First-principles data

Calculations on the gas-phase dissociation SiF3Br⁻ → SiF2Br⁻ + F with ωB97M-V//ωB97X-D3(BJ) (remark: not checked against measurements) yield a reaction energy for dissociation at 0 K of 4.32 eV.
With r2SCAN+rVV10, we obtain for the etch step *Al + *OH + HCl(g) → *Al-Cl + H2O(g) (HCl turning OH into H2O) on AlN(10-10), with one OH on each top Al and one H on each top N (0.93 nm² cell) (remark: not checked against measurements; a higher saddle may lie on the way; the saddle covers only a later part of the step; the saddle covers only part of the step; the surface is metastable, as it has a lower form) an energy barrier for the back reaction from the adsorbed product complex of 0.61 eV.
With r²SCAN, we obtain for the point defect V_Si in HfSi (hafnium monosilicide) (#62) a defect relaxation volume (96-site supercell) of -3.0 Å3.
Calculations on H_i in a-In-Zn-O (In:Zn = 5:1) with r²SCAN (remark: a learned potential made the glass; not checked against measurements; the RPA puts such levels lower in energy; some of its traps are shallow in r2SCAN, and may ionise in a larger cell) yield a standard deviation among sites of the thermodynamic charge transition level (+1/-1) of 0.22 eV and a SD of the (+1/-1) CTL over sites, with any downhill hop taken in both charge states of 0.21 eV.
Calculations on the point defect Si_O in LiNbO3-type lithium tantalate (atoms exchanged with reservoirs of the pure elements) with rev-vdW-DF2 with HSE06 band edges (remark: an unsure finite-size correction; not checked against measurements) yield a defect formation energy at mid-gap of 0.57 eV and a favored charge state for the Fermi level at the gap center of 6 e.
With r2SCAN-D4//ωB97X-D3(BJ), we obtain for PtCl(CO)₂(g) dissociating to PtCl(CO)(g) and CO(g) (remark: not checked against measurements) a BDE at 0 K of 1.42 eV.
Calculations on the reaction Ti(CH3CH(CH3)O)2(NH)* → Ti(CH3CH(CH3)O)2* + NH* on N/Ti-terminated TiN(100) with optB88-vdW//rev-vdW-DF2 (remark: this method puts whole depositions too far uphill) yield a ΔEr (each adsorbed species calculated separately) of 1.69 eV.
Calculations on ZnO with 50% cation-site Mg doping in the layered-hexagonal (h-BN-type) phase, layers held planar (epitaxial constraint: wurtzite-phase (0001), biaxial strain +2%, single quasirandom configuration, Zn₂₄Mg₂₄O₄₈) with DFT-LDA (remark: the same calculation in HSE06 missed its lab check) yield a calculated energy gap (counting any defect levels) of 2.15 eV.
With scalar-relativistic CCSD(T), we obtain for the Al–Ga pair (neutral atoms, isolated) (lowest electronic state found, classical scattering, repulsive part of the potential, vs. center-of-mass energy) (remark: not checked against measurements) a transport cross-section σtr at E = 100 eV of 3.03 Å², a transport cross-section σtr at E = 300 eV of 1.78 Å², a transport cross-section σtr at E = 1000 eV of 0.884 Å² and a transport cross-section σtr at E = 3000 eV of 0.407 Å².
With r²SCAN, we obtain for an O atom (bonded to 2 In and 2 Zn; 3.19 Å from the defect) at an O vacancy holding one H (charge -1; as H on metal; the missing O was bonded to 2 In and 1 Zn; nearest metals In at 1.6 Å, In at 1.8 Å, Zn at 2.3 Å, In at 3.2 Å and In at 3.3 Å) in amorphous InZnO_x (In/Zn = 1/1) (remark: such values missed their lab check; a learned potential made the glass; the structure isn't a minimum in HSE06; it may ionize in a larger cell; metals trap two of the electrons, and in HSE06 such forms are almost never as stable as charge +1; the sign means little, as η is near 1) a ¹⁷O quadrupole coupling constant (C_Q) of 1.90 MHz and an EFG asymmetry parameter η of 0.94.
With B3LYP-D4/C-PCM, we obtain for the first intermediate in the aqueous cleavage of the Si-H bond of SiH2F-H by water (3 further explicit waters, in pure water, associative path; at this point: adduct) a Si-H bond distance (bond to the leaving group) of 1.474 Å, a Si-O bond length (entering group) of 2.360 Å and an angle between the newly bound group and the leaving group at the reaction center of 78 °.
With a mean-field microkinetic model on r2SCAN+rVV10//rev-vdW-DF2 (worse than guessing on published processes), we obtain for thermal ALD of IrSi on Si-terminated IrSi(011) (axes b < a < c) from Ir(C2H4)2Cp, then SiHCl3, then H2 (doses: 10 Pa for 2 s then 100 Pa for 10 s then 100 Pa for 10 s, with 5 s purges) (remark: this model missed its lab check; growth from the precursor alone may be false; the model has no sink for the precursor's carbon, so any that stays limits growth; no growth of IrSi, with solid C favoured; that may be false, as this functional puts deposition too far uphill; not yet steady) a net Ir growth per cycle at 200 °C of 0.00 atoms/nm² and a net Si growth per cycle at 200 °C of 0.00 atoms/nm².